DFT results

A15 IrNb₃, Pb dopant on a Nb site, 1 in 24 / hybrid DFT (HSE06) / density of states within about 0.4 eV of the Fermi level: 0.466 states/eV per atom
Y3Zr2N4 (space group P-3m1), neutral Zr vacancy, 36-atom cell / DFT (r2SCAN) / density of states within about 0.4 eV of the Fermi level: 0.416 states/eV per atom
Ni3B (space group P1), Fe substituting for Ni (next to 3 B and 10 Ni), 1 in 24 / HISS / density of states within about 0.4 eV of the Fermi level: 0.221 states/eV per atom / spin polarisation near the Fermi level: 1.40 % / net spin moment of the cell: 14.61 μB / largest spin moment on one atom: 3.088 μB
TaMo3Se8 (space group Imm2), Bi substituting for Mo (site 2 of 2), 1 in 6 / MS-PBEl (remark: doubtful: it includes the strain energy of another functional's geometry) / substitution energy: 4.7 eV
In₄PAs₂Sb (space group No. 115), neutral Sb self-interstitial, 32-atom cell / DFT (r2SCAN) / largest shift of a host atom: 2.368 Å
RaCoO6At (space group P312), neutral At interstitial, 27-atom cell, from the pure elements / r2SCAN-L (remark: doubtful: it includes the strain energy of another functional's geometry) / defect formation energy: 3.4 eV
(100) Al₂Ga₃As₅ surface (space group No. 119), 6.0 Å film / DFT (PBEsol) / ionization potential: 5.1 eV
InGa5AlSb7 (space group Cm), neutral Sb vacancy (site 7 of 7), 42-atom cell / DFT (PBEsol) / mean outward shift of the defect site's first shell of neighbours: -0.495 Å / largest shift of a host atom: 0.805 Å
ZnMo₂Ti₃, thin (101)-oriented layer, about 9 Å thick ({310} on the underlying cubic axes), with Zr for the outermost Ti / DFT (r2SCAN) / work function: 3.2 eV
SrPb3Sb2O (space group Imm2) / SevenNet-0 (machine-learned potential) (remark: doubtful: it relaxed to a cell whose proportions differ from the given one's by over 8%) / volume: 30 Å³ per atom
Ga₃CuAs₂Te₂ (space group No. 115), Bi dopant on an As site, 1 in 8 / DFT (PBEsol) / substitution energy: 0.9 eV
Ba2SrAg (space group R3m) / HISS / density of states within about 0.2 eV of the Fermi level: 1.084 states/eV per atom / mean Fermi velocity: 2.593 10⁵ m/s